{"formula": "CuMn2S4", "sg": "I41/amd", "xc": "HSE06", "average DOS within approximately ±0.4 eV of the Fermi level [states/eV per atom]": 0.300, "spin polarization ratio near the Fermi energy [%]": 99.54, "maximum spin magnetic moment on a single atom [μ_B]": 3.944}
{"formula": "Rh8V(110) surface", "sg": "I4/mmm, No. 139", "case": "t_film = 11.3 Å", "xc": "r²SCAN+SOC", "average DOS within approximately ±0.2 eV of the Fermi level [states/eV per atom]": 1.252}
{"formula": "Ta3In2Se6", "sg": "R32", "case": "(10-11) surface, 15.1 Å film", "xc": "LDA", "remark": "doubtful: it includes the strain energy of another functional's geometry", "surface energy σ [J m⁻²]": 1.08}
{"formula": "Fe2Pt5Ni5", "sg": "C2/m", "case": "neutral Pt vacancy (next to 8 Ni and 4 Pt), 36-atom cell", "xc": "r2SCAN", "average DOS within approximately ±0.4 eV of the Fermi level [states/eV per atom]": 0.799, "spin polarization ratio near the Fermi energy [%]": -56.70, "net μ_spin per cell [μ_B]": 36.6, "maximum spin magnetic moment on a single atom [μ_B]": 3.355}